When a (110) slab of NbTaC₂ (P4/mmm) (11.2 Å film) is calculated with DFT-PBE, the electronic density of states near the Fermi level (within about 0.2 eV) is 0.361 states/eV per atom.
When the (0001) surface of Cu2HfP2 (P-3m1) (18.3 Å film) is calculated with DFT (LDA), the electronic density of states near the Fermi level (within about 0.2 eV) is 0.152 states/eV per atom.
We ran DFT (LDA) on HfZr3 (P63/mmc) and found that its electronic density of states near the Fermi level (within about 0.2 eV) is 0.960 states/eV per atom.
When a (110) slab of rock-salt zirconium(IV) carbide (11.6 Å film) is calculated with DFT-PBEsol, the electronic density of states near the Fermi level (within about 0.2 eV) is 0.361 states/eV per atom.
When a (110) slab of CoPd₂Ni (Pmm2) (4.3 Å film) is calculated with WC, the electronic density of states near the Fermi level (within about 0.2 eV) is 1.235 states/eV per atom, the near-EF spin polarization is -69.35 % and the largest local magnetic moment (spin contribution) is 2.033 Bohr magnetons.
We ran PBE+D3(BJ) on CuSnO₂ (P4mm) and found that its electronic density of states near the Fermi level (within about 0.2 eV) is 0.452 states/eV per atom and its average electron speed at the Fermi level is 3.312 10⁵ m/s.
When a two-dimensional crystal of 1T-titanium(IV) selenide (4 layers) is calculated with DFT (LDA), the electronic density of states near the Fermi level (within about 0.2 eV) is 0.321 states/eV per atom.
We ran DFT-PBE on Ta₃Nb (Cmmm) and found that its electronic density of states near the Fermi level (within about 0.2 eV) is 1.440 states/eV per atom and its average electron speed at the Fermi level is 4.445 10⁵ m/s.
When a (010) slab of ScNbSi₄ (Amm2) (7.3 Å film) is calculated with DFT (LDA), the electronic density of states near the Fermi level (within about 0.2 eV) is 0.658 states/eV per atom.
We ran RPBE on CaAl2C2 (P2/m) and found that its electronic density of states near the Fermi level (within about 0.2 eV) is 0.274 states/eV per atom.
When a (112̄0) slab of WMo₂C₃ (P6̄m2) (5.8 Å film) is calculated with DFT-PBE, the electronic density of states near the Fermi level (within about 0.2 eV) is 0.547 states/eV per atom.
When a (001) slab of Ni₃Sn₄ (C2/m) (5.1 Å film) is calculated with DFT (LDA), the electronic density of states near the Fermi level (within about 0.2 eV) is 0.773 states/eV per atom.
We ran DFT (LDA) on a (010) slab of PdNiGe₂ (Pmc2₁) (11.9 Å film) and found that its electronic density of states near the Fermi level (within about 0.2 eV) is 0.450 states/eV per atom.
When the (001) surface of Cu2As (P4/nmm) (5.9 Å film) is calculated with DFT (LDA), the electronic density of states near the Fermi level (within about 0.2 eV) is 0.457 states/eV per atom.
We ran rev-vdW-DF2 on a sheet of ScNbS4 (P2/m) (2 layers) and found that its electronic density of states near the Fermi level (within about 0.2 eV) is 0.117 states/eV per atom.
When a (101̄0) slab of C14 HfAl₂ (P6₃/mmc) (13.5 Å film) is calculated with DFT-PBEsol, the electronic density of states near the Fermi level (within about 0.2 eV) is 0.450 states/eV per atom.
When IrNi₂Cu (Pmmm) is calculated with DFT-PBEsol, the electronic density of states near the Fermi level (within about 0.2 eV) is 1.411 states/eV per atom and the average electron speed at the Fermi level is 2.042 10⁵ m/s.
We ran DFT-PBEsol on a (101) slab of RbFe₂As₂ (I4/mmm) (3.6 Å film) and found that its electronic density of states near the Fermi level (within about 0.2 eV) is 0.634 states/eV per atom, its near-EF spin polarization is -71.80 % and its largest local magnetic moment (spin contribution) is 2.089 Bohr magnetons.
We ran DFT-PBEsol on the (11-20) surface of PtSeTe (P3m1) (9.8 Å film) and found that its electronic density of states near the Fermi level (within about 0.2 eV) is 0.385 states/eV per atom.
When TaSiC₂ (R3m) is calculated with DFT-PBEsol, the electronic density of states near the Fermi level (within about 0.2 eV) is 0.388 states/eV per atom and the average electron speed at the Fermi level is 3.681 10⁵ m/s.
When a film with its surfaces parallel to the (101̄0) planes of CrFe₂ (about 10 Å thick ({211} on the underlying cubic axes)) is calculated with WC, the electronic density of states near the Fermi level (within about 0.2 eV) is 1.044 states/eV per atom, the near-EF spin polarization is 5.98 % and the largest local magnetic moment (spin contribution) is 2.322 Bohr magnetons.
When a (100) slab of VMoGe₄ (P2₁/m) (18.9 Å film) is calculated with DFT-PBEsol, the electronic density of states near the Fermi level (within about 0.2 eV) is 0.636 states/eV per atom.
We ran DFT-PBE on the (100) surface of MnP-type NiSi (Pnma) (10.4 Å film) and found that its electronic density of states near the Fermi level (within about 0.2 eV) is 0.398 states/eV per atom.
We ran DFT (LDA) on a two-dimensional crystal of 2H-niobium(IV) sulfide (4 layers) and found that its electronic density of states near the Fermi level (within about 0.2 eV) is 0.857 states/eV per atom.